DFT results

At the LDA on r²SCAN+rVV10 geometries level, a substrate-free ZrO₂ film 5 cation layers thick, cut parallel to the (111) plane of the cubic Fm-3m crystal (per face and per 45 Å² cell: 2 O exchanged, each for 2 F) (remark: not checked against measurements) shows an energy of the uncleaved crystal above the bulk monoclinic phase (space group P21/c) of 94.9 meV per cation.